Calculated properties

1. BaCaTiSnO$_{6}$ (F$\bar{4}$3m): MACE-MPA-0 (machine-learned potential) energy of formation -2.74 eV/atom
2. GaAl$_{6}$P$_{7}$ (I$\bar{4}$m2): DFT (r2SCAN) (remark: without LO-TO splitting) top optical phonon 493 cm-1